Q: What does r2SCAN meta-GGA give for the lutetium nickel germanide LuNiGe2 (Cmcm)?
A: The CIE 1976 lightness is 75, the a* (CIELAB colour) is -1, the CIELAB b* (+ yellow, − blue) is 1 and the chroma (C*_ab) is 2.

Task: estimate the r2SCAN meta-GGA result for TaNbMo intermetallic (Fmm2).
Answer: CIE 1976 lightness 81, a* (CIELAB colour) 1, CIELAB b* (+ yellow, − blue) 0.00 and chroma (C*_ab) 1